Simulation summary

When nitrogen incorporated in place of oxygen in an amorphous InGaZnO4 network quenched at 270 kelvin per picosecond (where the host O atom was bonded to Ga at 1.87 and 1.92 Å, to In at 2.18 Å and to Zn at 2.22 Å) is calculated with DFT-HSE06 (remark: a learned potential made the glass; not checked against measurements, and a related check on crystals missed; the RPA puts such levels lower in energy; one site in one model; may include the glass's own relaxation), the (+/-) transition level below the conduction band is 0.90 eV.